LaIrGe (P213), (001) surface, 12.9 Å film by r2SCAN → work function 3.44 eV
Cd2Zn4S3Te3 (P3m1), point defect Sb_Cd (next to 3 S and 1 Te), substituted fraction x = 1/8 by HSE06 → calculated widest gap near the Fermi level 0.819 eV, calculated gap between filled and empty levels 0.819 eV, net spin moment of the cell 1 μB, largest spin moment on one atom 0.350 μB
MoReS3Se (P2/m) by LDA → density of states within about 0.4 eV of the Fermi level 0.437 states/eV per atom
InGaAl3N5 (Cm), neutral point defect V_Al (site 3 of 3), simulation box of 30 atoms by PBEsol → net spin moment of the cell 3 μB, largest spin moment on one atom 0.498 μB
In2Al5GaTe2Se2S4 (Cm) by TM (remark: doubtful: it includes the strain energy of another functional's geometry) → energy of mixing from In2Al5GaTe4S4 and In2Al5GaSe4S4 in the Cm structure 0.260 meV/atom
LaRhIn (P-62m) by PBEsol → formation energy -0.71 eV/atom
In3Al5N6P2 (P3m1), neutral Al vacancy (site 1 of 5), 64-atom cell, from the pure elements by HSE06 (remark: doubtful: it includes the strain energy of another functional's geometry) → formation energy 6.22 eV
Ir4CuNi3 (Fmm2) by LDA (remark: doubtful: it includes the strain energy of another functional's geometry) → energy of mixing from IrNi and IrCu in the Pmmn structure 8.964 meV/atom
ScRhGaAl4 (P4/mmm) by r2SCAN → density of states within about 0.4 eV of the Fermi level 0.266 states/eV per atom
MgTl2SnTe4 (I-42m), neutral point defect Sn_i, 32-site supercell, all Δμ = 0 relative to the elemental phases by PBEsol (remark: doubtful) → formation energy 1.64 eV
Ca3Co2O6 (R-3c), point defect Pt_Co (site 1 of 2), substituted fraction x = 1/8 by r2SCAN+rVV10 (remark: doubtful: the run may have ended in a false, metastable or unconverged electronic or spin state) → calculated gap between filled and empty levels 0.000 eV
(100) Zr2TaGe2 surface (P4/mbm), 3.5 Å slab by PET-OMAD-S (machine-learned potential) → surface energy 2.40 J/m2
Mn5B2Ga (I4/mcm) by PBEsol → volume 9.9 Å³/atom
H4MnO2Cl2 (C2/m), neutral Cu interstitial, 36-atom cell, from the pure elements by LDA (remark: not the ground state; doubtful: it includes the strain energy of another functional's geometry) → formation energy 2.89 eV
Y2PtGa2 (C2/m) by PET-OMAD-S (machine-learned potential) → volume 20.8 Å³/atom
RuCo2Cu (P4/mmm), neutral Ru vacancy, 32-atom cell by LDA → density of states within about 0.4 eV of the Fermi level 1.456 states/eV per atom, spin polarisation near the Fermi level -31.92 %, net spin moment of the cell 33.62 μB, largest spin moment on one atom 1.613 μB